Calculated properties

According to r²SCAN, Nb<sub>10</sub>CoIr (space group C2/m, monoclinic) (remark: doubtful: the cell and its end members may not have kept one structure) has a ΔE<sub>mix</sub> vs. Cmmm Nb<sub>5</sub>Ir and Cmmm Nb<sub>5</sub>Co of -1.461 meV atom⁻¹.